Q: What does DD-r2SCANH give for tetragonal SrBr2 (space group P4_2/mnm, #136)?
A: The calculated minimum vertical band gap is 7.251 eV.

Q: What does hybrid DFT (HSE06) give for rhombohedral CrLiSe2 (space group R3m, #160)?
A: The formation energy is -1.09 eV atom⁻¹.

Q: What does DFT-LDA give for monoclinic La3NOSeS (space group Cm, #8) (remark: doubtful: it includes the strain energy of another functional's geometry)?
A: The La3NOS2–La3NOSe2 mixing energy (C2/m endmembers as reference) is 5.001 meV atom⁻¹.

Task: estimate the DFT (PBEsol) result for LiLuC (space group F-43m).
Answer: softest optical mode frequency at q = 0 (negative if unstable) 414.0 cm-1, κl,avg (300 K) 28.72 W/m-K, Tr(κL)/3 at 300 K with zero isotopic mass variance 28.90 W/m-K and double refraction (ne − no) 0.000